Computed values

sodium magnesium nitride Na2Mg2N (R-3m), spin-orbit: if heavy | phonons alone in r2SCAN, at 300 K | phonon-limited resistivity at 300 K in r2SCAN, with any correction for spin-orbit coupling: 7.96 μΩ cm | mean free path of electrons at 300 K in r2SCAN, with any correction for spin-orbit coupling: 21.3 nm